Calculated properties

r2SCAN+rVV10 gives the (001) tetragonal HfSiS surface (P4/nmm, #129) a γ<sub>surf</sub> of 0.6 J m⁻².
r2SCAN meta-GGA predicts that the (001) surface of Ti3Ge3Sb2S (P4/nmm) has a γ<sub>surf</sub> of 0.7 J m⁻².
r2SCAN meta-GGA predicts that the (100) cubic Ru<sub>7</sub>Sc<sub>4</sub>Ge<sub>6</sub> surface (Im-3m, #229) has a γ<sub>surf</sub> of 2.0 J m⁻².
GGA-PBE predicts that the (10-10) hexagonal Ru<sub>3</sub>ThB<sub>2</sub> surface (P6/mmm, #191) has a γ<sub>surf</sub> of 2.1 J m⁻².